{"formula": "Ni₂BaPAs", "sg": "P4mm, tetragonal", "case": "spins alternating (110) planes", "xc": "DFT (PBE)", "largest atomic spin magnetic moment [μ_B]": 0.005, "relative energy E_rel (FM-initialized state taken as zero) [meV per Ni atom]": 9.44}
{"formula": "MnCaC₂O₆", "sg": "R3̄, rhombohedral", "xc": "DFT (PBEsol)", "largest atomic spin magnetic moment [μ_B]": 4.481}
{"formula": "calcite-type MnCO₃", "case": "-0.5% biaxial strain in the (10-10) plane", "xc": "SCAN", "largest atomic spin magnetic moment [μ_B]": 4.556, "experimental value": "unstrained MnCO3 (calcite, R-3c): ordered moment 5 μB (for Mn)"}
{"formula": "NiNb2O6", "sg": "P-1", "case": "on the lattice of NiV2O6", "xc": "vdW-DF-C09", "largest atomic spin magnetic moment [μ_B]": 1.412}
{"formula": "corundum-type Cr₂O₃", "case": "-0.75% uniaxial strain along [0001]", "xc": "DFT (PBEsol)", "largest atomic spin magnetic moment [μ_B]": 2.526, "strain energy per atom [meV per atom]": 0.337, "uniaxial normal stress (compression negative) [GPa]": -1.403, "experimental value": "unstrained Cr2O3 (corundum, R-3c): ordered moment 2.8 μB (for Cr, neutron diffraction)"}
{"formula": "ReMo₃S₇Se", "sg": "P3m1, trigonal", "case": "+2% biaxial strain in the (0001) plane", "xc": "DFT-LDA", "largest atomic spin magnetic moment [μ_B]": 0.310}
{"formula": "MnNaOF₃", "sg": "P2₁, monoclinic", "xc": "PBE+U", "largest atomic spin magnetic moment [μ_B]": 3.170}
{"formula": "Mn₂SbCl", "sg": "P6̄m2, hexagonal", "xc": "PBE+rVV10L", "largest atomic spin magnetic moment [μ_B]": 3.977}
{"formula": "hexagonal MnTe", "case": "-3% biaxial strain in the (0001) plane", "xc": "DFT (PBE)", "largest atomic spin magnetic moment [μ_B]": 4.062, "strain energy per atom [meV per atom]": 11.19, "average in-plane stress (σxx + σyy)/2 (tensile > 0) [GPa]": -2.477, "avg. Fermi velocity vF [10⁵ m/s]": 3.502, "experimental value": "unstrained MnTe (NiAs type, P63/mmc): ordered moment 5 μB (for Mn)"}
{"formula": "ordered Cr₂S₁.₅Se₁.₅", "sg": "R3, rhombohedral", "case": "+1.6% uniaxial strain along [0001]", "xc": "LAK", "largest atomic spin magnetic moment [μ_B]": 2.983}
{"formula": "Fe₂Sr₂GeO₇", "sg": "P2₁, monoclinic", "xc": "PBE+U", "largest atomic spin magnetic moment [μ_B]": 4.200}
{"formula": "MnCl₂", "sg": "C2/m, monoclinic", "case": "+2% uniaxial strain along [100]", "xc": "r²SCAN+rVV10", "largest atomic spin magnetic moment [μ_B]": 4.514}